First-principles data

LDA gives InBi (P4/nmm, tetragonal) (+0.5% biaxial strain in the (001) plane) (remark: doubtful: the k-mesh, or the interpolation on it, may be too coarse) a ⟨vF⟩ of 6.223 10⁵ m/s.